Computed values

Within PBEsol, Ni2Mo3O8 [P6_3mc, #186] ([0001] axis strained by +2%, remaining dimensions unchanged) (remark: doubtful: a label or description may not fit the structure that was computed) is found to have a magnetic moment per atom of 0.30 Bohr magnetons per atom. Within PBEsol+SOC, PuNTe [P4/nmm, #129] ((001) plane strained biaxially by +3%, remaining dimensions unchanged) is found to have a magnetic moment per atom of 1.04 Bohr magnetons per atom. Within PBEsol, FeNi2Co2Pt4 [Cm, #8] is found to have a magnetic moment per atom of 1.03 Bohr magnetons per atom. Within LDA, TaMn2In [P4/mmm] (spins ferromagnetic) is found to have a magnetic moment per atom of 0.51 Bohr magnetons per atom. Within PBEsol+U, Cs3TbF6 [Fm-3m, #225] is found to have a magnetic moment per atom of 0.60 Bohr magnetons per atom. Within r2SCAN, CaMn2Sb2 [P-3m1] (+1% biaxial strain in the (0001) plane) (remark: not the ground state) is found to have a magnetic moment per atom of 1.73 Bohr magnetons per atom. TaRuNi4 [F-43m] was studied in LDA, where its magnetic moment per atom equals 0.17 Bohr magnetons per atom. Co3Rh2PtNi2 [Cm, #8] was studied in r2SCAN, where its magnetic moment per atom equals 1.22 Bohr magnetons per atom. LaFeSe3 [Pnma, #62] was studied in r2SCAN, where its magnetic moment per atom equals 0.64 Bohr magnetons per atom. CoPd2Ni6 [C2/m] was studied in MS-B86bl, where its magnetic moment per atom equals 0.77 Bohr magnetons per atom. Sc4RhCo2Hg [R-3m, #166] (under biaxial strain of -1.2% in the (0001) plane) was studied in HSE06, where its magnetic moment per atom equals 0.33 Bohr magnetons per atom. Within r2SCAN, Fr2CuCl5 [P4/mmm] (-0.75% biaxial strain in the (001) plane) (remark: doubtful: the k-mesh, or the interpolation on it, may be too coarse) is found to have a magnetic moment per atom of 0.15 Bohr magnetons per atom.